DFT results

At the HSE06 level, an O vacancy with extra SH, near the a-HfO2/a-In2O3 interface (d_int = 0.6 Å (in a-In2O3, from interface #1)) (remark: one site in one model; shallow levels aren't counted; the passivant doesn't stay bonded at the defect; includes a wider rearrangement of the stack; a more oxidized form may be more stable; its depth differs with its charge) shows a most stable defect charge state with the Fermi energy at the amorphous In2O3 valence-band edge of 6 e.